Relaxed structures from a DFT study of AlH(CH3)2 adsorbed on Al/Ni-terminated NiAl(110) precovered with 1.2 iPr-dad per nm²

They can include metastable forms and reference structures, such as a clean host or a free molecule. Learned potentials proposed many of the starting structures, and made any amorphous part.

A slab (Al57C18H39N4Ni56), relaxed in rev-vdW-DF2 with the first 56 atoms held:
174
Lattice="14.112 0 0 -4.704 11.6418 0 0 0 30" pbc="T T F"
Ni 0 0 6
Ni 7.056 0 6
Al 4.704 0.832 6
Al 11.76 0.832 6
Ni 2.352 1.663 6
Ni 9.408 1.663 6
Al 0 2.495 6
Al 7.056 2.495 6
Ni 4.704 3.326 6
Ni 11.76 3.326 6
Al 2.352 4.158 6
Al 9.408 4.158 6
Ni 0 4.989 6
Ni 7.056 4.989 6
Al -2.352 5.821 6
Al 4.704 5.821 6
Ni 2.352 6.652 6
Ni 9.408 6.652 6
Al 0 7.484 6
Al 7.056 7.484 6
Ni -2.352 8.316 6
Ni 4.704 8.316 6
Al 2.352 9.147 6
Al 9.408 9.147 6
Ni 0 9.979 6
Ni 7.056 9.979 6
Al -2.352 10.81 6
Al 4.704 10.81 6
Ni 3.528 0 8.037
Ni 10.584 0 8.037
Al 1.176 0.832 8.037
Al 8.232 0.832 8.037
Ni 5.88 1.663 8.037
Ni 12.936 1.663 8.037
Al 3.528 2.495 8.037
Al 10.584 2.495 8.037
Ni 1.176 3.326 8.037
Ni 8.232 3.326 8.037
Al -1.176 4.158 8.037
Al 5.88 4.158 8.037
Ni 3.528 4.989 8.037
Ni 10.584 4.989 8.037
Al 1.176 5.821 8.037
Al 8.232 5.821 8.037
Ni -1.176 6.652 8.037
Ni 5.88 6.652 8.037
Al 3.528 7.484 8.037
Al 10.584 7.484 8.037
Ni 1.176 8.316 8.037
Ni 8.232 8.316 8.037
Al -1.176 9.147 8.037
Al 5.88 9.147 8.037
Ni -3.528 9.979 8.037
Ni 3.528 9.979 8.037
Al 1.176 10.81 8.037
Al 8.232 10.81 8.037
Ni 0.022 4.981 10.02
Ni 7.078 4.981 10.02
Al -2.335 5.83 10.042
Al 4.722 5.83 10.042
Ni 2.359 6.645 10.026
Ni 9.415 6.645 10.026
Al 0 7.476 10.04
Al 7.056 7.476 10.04
Ni -2.354 8.311 10.007
Ni 4.703 8.312 10.008
Al -2.362 10.814 10.03
Al 4.694 10.814 10.031
Ni 7.013 -0.001 10.103
Al 4.69 0.831 10.124
Al 11.746 0.831 10.123
Ni 2.378 1.671 10.09
Ni 9.434 1.67 10.091
Al -0.013 2.479 10.08
Al 7.043 2.479 10.08
Ni 4.697 3.317 10.081
Ni 11.753 3.316 10.081
Al 2.357 4.17 10.054
Al 9.413 4.169 10.055
Al 2.344 9.138 10.054
Al 9.4 9.138 10.052
Ni 0.011 10.011 10.149
Ni 7.066 10.011 10.146
Ni 9.365 11.641 10.102
Ni -3.514 9.939 11.934
Ni 3.543 9.94 11.937
Ni 1.188 3.343 11.975
Ni 8.244 3.343 11.976
Ni 3.569 5.035 11.956
Ni 10.625 5.035 11.956
Ni -1.15 6.648 11.989
Ni 5.906 6.649 11.988
Ni 1.17 8.259 11.954
Ni 8.227 8.26 11.953
Al 1.165 0.844 12.123
Al 8.221 0.843 12.126
Ni 5.882 1.623 12.093
Ni 12.937 1.625 12.094
Al -1.123 4.207 12.093
Al 5.933 4.208 12.093
Al -1.197 9.066 12.125
Al 5.86 9.068 12.128
Ni -1.257 11.525 12.058
Ni 5.803 11.526 12.058
Al 3.499 2.602 12.201
Al 10.554 2.6 12.202
Al 1.207 5.806 12.193
Al 8.262 5.806 12.192
Al 3.539 7.481 12.169
Al 10.595 7.48 12.169
Al 1.273 10.751 12.364
Al 8.328 10.752 12.359
N 4.531 1.846 13.648
N 11.588 1.846 13.649
C 3.762 0.647 13.965
C 10.827 0.64 13.969
N 0.839 10.62 14.281
N 7.914 10.624 14.279
H 5.316 3.611 14.399
H 12.368 3.616 14.393
H 1.692 8.731 14.404
H 8.795 8.754 14.397
H 2.81 0.877 14.472
H 9.879 0.869 14.481
C -0.363 11.107 14.538
C 6.719 11.113 14.556
C 4.92 2.67 14.837
C 11.979 2.673 14.835
H 3.392 10.449 14.908
H -3.637 10.49 14.884
H -0.161 1.778 15.001
H 6.886 1.767 15.014
H 2.913 3.491 15.096
H 9.967 3.476 15.105
C 1.43 9.547 15.109
C 8.527 9.563 15.106
H -1.018 10.575 15.246
H 6.085 10.59 15.29
C 6.037 2.04 15.66
C 13.105 2.05 15.651
C 3.722 3.058 15.706
C 10.786 3.058 15.712
H -0.4 8.514 15.714
H 6.719 8.506 15.729
C 2.741 10.062 15.708
C 9.836 10.097 15.692
H 5.686 1.135 16.179
H 12.761 1.146 16.178
C 0.506 8.95 16.163
C 7.624 8.953 16.169
H 3.273 9.242 16.216
H -3.732 9.285 16.198
H 3.322 2.194 16.261
H 10.4 2.196 16.279
H -0.654 2.768 16.408
H 6.389 2.753 16.423
H 4.034 3.811 16.446
H 11.097 3.823 16.441
H 2.555 10.87 16.434
H 9.648 10.904 16.418
H 1.046 8.138 16.675
H 8.18 8.148 16.672
H 0.205 9.692 16.923
H 7.325 9.684 16.938
H -1.809 7.736 17.527
H 11.431 6.587 18.539
C -2.238 7.596 18.536
H -3.051 8.33 18.648
Al -0.821 7.786 19.883
H 0.242 6.603 20.062
H 0.347 9.888 20.804
H -1.413 10.146 20.82
C -0.625 9.396 20.985
H -0.63 9.134 22.057

A slab (Al57C18H39N4Ni56), relaxed in rev-vdW-DF2 with the first 56 atoms held:
174
Lattice="14.112 0 0 -4.704 11.6418 0 0 0 30" pbc="T T F"
Ni 0 0 6
Ni 7.056 0 6
Al 4.704 0.832 6
Al 11.76 0.832 6
Ni 2.352 1.663 6
Ni 9.408 1.663 6
Al 0 2.495 6
Al 7.056 2.495 6
Ni 4.704 3.326 6
Ni 11.76 3.326 6
Al 2.352 4.158 6
Al 9.408 4.158 6
Ni 0 4.989 6
Ni 7.056 4.989 6
Al -2.352 5.821 6
Al 4.704 5.821 6
Ni 2.352 6.652 6
Ni 9.408 6.652 6
Al 0 7.484 6
Al 7.056 7.484 6
Ni -2.352 8.316 6
Ni 4.704 8.316 6
Al 2.352 9.147 6
Al 9.408 9.147 6
Ni 0 9.979 6
Ni 7.056 9.979 6
Al -2.352 10.81 6
Al 4.704 10.81 6
Ni 3.528 0 8.037
Ni 10.584 0 8.037
Al 1.176 0.832 8.037
Al 8.232 0.832 8.037
Ni 5.88 1.663 8.037
Ni 12.936 1.663 8.037
Al 3.528 2.495 8.037
Al 10.584 2.495 8.037
Ni 1.176 3.326 8.037
Ni 8.232 3.326 8.037
Al -1.176 4.158 8.037
Al 5.88 4.158 8.037
Ni 3.528 4.989 8.037
Ni 10.584 4.989 8.037
Al 1.176 5.821 8.037
Al 8.232 5.821 8.037
Ni -1.176 6.652 8.037
Ni 5.88 6.652 8.037
Al 3.528 7.484 8.037
Al 10.584 7.484 8.037
Ni 1.176 8.316 8.037
Ni 8.232 8.316 8.037
Al -1.176 9.147 8.037
Al 5.88 9.147 8.037
Ni -3.528 9.979 8.037
Ni 3.528 9.979 8.037
Al 1.176 10.81 8.037
Al 8.232 10.81 8.037
Ni 0.022 4.983 10.021
Ni 7.078 4.982 10.022
Al -2.335 5.831 10.042
Al 4.721 5.831 10.041
Ni 2.358 6.646 10.024
Ni 9.415 6.646 10.025
Al -0.002 7.479 10.038
Al 7.055 7.479 10.038
Ni -2.356 8.314 10.007
Ni 4.701 8.314 10.006
Al -2.363 10.815 10.032
Al 4.692 10.816 10.031
Ni 7.01 0.001 10.104
Ni 14.066 0.001 10.105
Al 4.686 0.832 10.128
Al 11.742 0.832 10.127
Ni 2.375 1.673 10.091
Ni 9.43 1.673 10.091
Al -0.014 2.481 10.08
Al 7.041 2.481 10.081
Ni 4.696 3.317 10.083
Ni 11.752 3.317 10.082
Al 2.357 4.171 10.054
Al 9.413 4.172 10.055
Al 2.342 9.139 10.051
Al 9.397 9.139 10.052
Ni 0.009 10.016 10.152
Ni 7.065 10.016 10.153
Ni 1.166 8.262 11.95
Ni -3.524 9.941 11.937
Ni 3.532 9.941 11.935
Ni 1.186 3.348 11.975
Ni 8.242 3.348 11.976
Ni 3.568 5.04 11.956
Ni 10.624 5.041 11.957
Ni -1.15 6.654 11.987
Ni 5.906 6.653 11.986
Ni 8.222 8.263 11.952
Al 1.163 0.847 12.128
Al 8.217 0.847 12.129
Ni 5.877 1.627 12.099
Ni 12.936 1.627 12.096
Al -1.124 4.212 12.094
Al 5.931 4.212 12.096
Al -1.202 9.071 12.129
Al 5.854 9.07 12.13
Ni -1.263 11.528 12.062
Ni 5.792 11.528 12.06
Al 3.495 2.606 12.2
Al 10.553 2.608 12.199
Al 1.206 5.811 12.197
Al 8.262 5.812 12.198
Al 3.536 7.486 12.173
Al 10.592 7.486 12.175
Al 1.272 10.756 12.375
Al 8.329 10.756 12.375
N 4.529 1.855 13.649
N 11.589 1.856 13.646
C 3.759 0.657 13.971
C 10.814 0.662 13.964
N 0.825 10.612 14.283
N 7.881 10.621 14.284
H 5.319 3.622 14.395
H 12.376 3.621 14.397
H 1.723 8.746 14.385
H 8.71 8.72 14.41
H 2.81 0.891 14.481
H 9.864 0.897 14.47
C -0.366 11.119 14.55
C 6.683 11.12 14.538
C 4.915 2.685 14.837
C 11.984 2.678 14.835
H -3.679 10.402 14.929
H -0.159 1.776 14.998
H 6.877 1.773 15.028
H 3.35 10.475 15.038
H 2.911 3.517 15.079
H 9.983 3.505 15.11
C 1.403 9.526 15.107
C 8.452 9.537 15.116
H -1.014 10.599 15.273
H 6.027 10.596 15.251
H -0.446 8.454 15.565
C 13.108 2.049 15.65
C 6.025 2.053 15.668
C 3.715 3.086 15.698
C 10.79 3.058 15.712
H 6.601 8.529 15.698
C 9.764 10.038 15.726
C 2.668 10.05 15.792
C 0.438 8.862 16.081
H 12.762 1.144 16.174
H 5.666 1.152 16.188
C 7.507 8.954 16.159
H 3.308 2.23 16.259
H 10.387 2.187 16.253
H 3.192 9.227 16.305
H 10.274 9.217 16.255
H -0.646 2.762 16.409
H 6.376 2.766 16.43
H 4.025 3.846 16.43
H 9.582 10.86 16.437
H 11.109 3.795 16.463
H 2.428 10.833 16.529
H 0.964 8.018 16.555
H 8.024 8.137 16.681
H 0.105 9.544 16.881
H 7.208 9.699 16.915
H 3.008 6.422 18.281
H 0.448 4.47 19.324
Al 1.907 6.575 19.436
H 1.712 9.158 19.389
C 1.038 4.956 20.121
C 1.481 8.364 20.115
H 1.783 4.209 20.441
H 0.426 8.464 20.414
H 0.361 5.143 20.967
H 2.08 8.576 21.018
